Simulation summary

According to DFT-r2SCAN, the (10-12) surface of KVTeO6 [P-31c, No. 163] has a surface energy of 0.4 J/m².
According to DFT-r2SCAN, MgAl3SnN5 [P2_1, No. 4] has a net magnetic moment μ of 0.0 μ_B/atom.